An O vacancy holding one H (charge 0; as H on metal; the missing O was bonded to 1 Ga and 2 Zn; nearest metals Ga at 1.7 Å, Zn at 1.8 Å, Zn at 1.8 Å, In at 3.1 Å and Zn at 3.5 Å) in low-density non-crystalline InGaZnO₄ (mass density 5.24 g/cm³) was studied in HSE06 on r2SCAN geometries (remark: not checked against measurements; a learned potential made the glass; it may ionize in a larger cell; this form is never the stable one in HSE06), where its standard deviation σ of the entire In, Ga and H hyperfine pattern in ESR equals 67.9 mT, its rms width of the whole ESR spectrum from In, Ga and H hyperfine coupling with the dominant nucleus omitted equals 48.5 mT and its PR_spin (fraction of cell, ≈170 atoms) equals 0.045.